formula; space group; theory; plasma frequency [eV]; rms Fermi velocity [×10⁵ m/s]; resistivity times mean free path [×10⁻¹⁶ Ω m²]; lowest plasma frequency [eV]; highest plasma frequency [eV]; resistivity times mean free path along best axis [×10⁻¹⁶ Ω m²]
Sr3AuGa; C2/m; r²SCAN; 2.27; 3.17; 33.6; 2.19; 2.36; 30.6